First-principles data

m-ZrO2 (001) slab in vacuum (P21/c, 6 cation layers), p(2×1), clean surfaces, 2 substitutional In at Zr sites with 1 O vacancy per 54 Å² cell, dopants in the middle of the film / r2SCAN+rVV10 (remark: not checked against measurements; the doped film is only metastable) / mean effective coordination number (ECoN) of In: 5.55 / mean indium bond length ⟨d⟩: 2.147 angstrom / average Bader charge on the indium atoms: 1.96 e / smallest indium–indium spacing: 3.54 angstrom / min. V_O–In spacing: 2.09 angstrom / mean change in the vectors of bonds distant from the dopant sites: 0.14 angstrom